DFT results

At the r2SCAN+rVV10 level, ordered Mg₀.₂₅Cd₀.₇₅Te (space group #215) shows a ΔE_f of -0.64 eV/atom.
According to DFT (r2SCAN), AgPtO₂ (space group #10) has a ΔE_f of -0.44 eV/atom.
According to r2SCAN+rVV10, In₄GeSb₂Te (space group #121) has a ΔE_f of -0.20 eV/atom.
According to r2SCAN+rVV10, Cu₄SnP₁₀ (space group #160) has a ΔE_f of -0.17 eV/atom.